Computed values

compound; symmetry; case; functional; result
CV3; Cmcm, orthorhombic; -; mBEEF; "optical reflectance for 589 nm light 55.64 %; optical constant n at 589 nm 4.114; absorption index k at 589 nm 3.308; optical constant n at 193 nm 1.735; absorption index k at 193 nm 2.545"
CdMgSeTe; Pmn21, orthorhombic; -; r2SCAN meta-GGA; "theoretical density 4.662 g/cm^3; mean NN distance 2.661 Å; lattice constant a 4.431 Å; unit cell dimension b 8.890 Å; cell length c 6.210 Å; average distance from the Cd site to its 4 nearest neighbors 2.781 Å"
InNi2; Cmcm, orthorhombic; +1.5% strain applied along the [100] axis; r2SCAN-L; near-Fermi-level density of states (DOS, window half-width ≈ 0.2 eV) 0.715 states/eV per atom
C6H7NS3; P21/m, monoclinic; -; rVV10; effective mass of electrons 1.75 m_0
Hg8SeTe7; Pmm2, orthorhombic; -; PET-OMat-S+D3(BJ) (machine-learned potential); V/N 34 A^3/atom
BiCsNa2; Fm-3m, cubic; -; r2SCAN meta-GGA; lowest zone-centre optic mode frequency (negative when imaginary) 55.97 cm^-1
Ta11NbCr4; Pm-3m; +1% uniaxial strain along [111]; DFT (PBEsol); V/N 16 A^3/atom
CuLu3O6; P-1, triclinic; +3% strain applied along the [010] axis; MACE-MPA-0 (machine-learned potential); V/N 13 A^3/atom